DFT results

SiGe$_{9}$ [Imm2]; SCAN (remark: doubtful); conduction-band effective mass: 0.12 m₀
Ti$_{2}$PbSrO$_{6}$ [Fm-3m]; DFT (PBEsol) (remark: doubtful); conduction-band effective mass: 0.59 m₀
Al$_{6}$PAs$_{5}$ [Pm]; DFT (r2SCAN); conduction-band effective mass: 0.31 m₀
AlSc$_{3}$O$_{6}$ [Cm]; DFT (LDA); conduction-band effective mass: 1.57 m₀